## transition state of the gas-phase protolysis TaH3Cp2 + HCl → TaH2Cp2Cl + H2, singlet PES
ωB97X-D3(BJ) results
r_H–H (bond being formed): 0.78 Å
H-H Mayer bond order (forming bond): 0.81

## the transition state of the gas-phase protolysis GeH4 + HBr → GeH3Br + H2, singlet path
ωB97X-D3(BJ) results
r_H–H (bond being formed): 0.88 Å
H-H Mayer bond order (forming bond): 0.53

## reactant complex of the gas-phase protolysis MoH2Cp2 + H2O2 → MoH(OOH)Cp2 + H2, 2S+1 = 1
ωB97X-D3(BJ) results
interatomic distance for the H-H bond made in the reaction: 1.79 Å
H–H Mayer bond order (bond formed in the reaction): 0.05